DFT results

When In3GaTeSe3 in Pm (Pm order with 28% unlike pairs) is calculated with PET-OMAD-S+D3(BJ) (machine-learned potential), the total energy minus that of the Pm configuration in which 39% of pairs are unlike is -1.093 meV per atom.